At the HSE06 level, cubic Cd2Si [Fm-3m] (remark: without LO-TO splitting) shows a maximum zone-center phonon frequency (no LO-TO splitting) of 177 cm-1.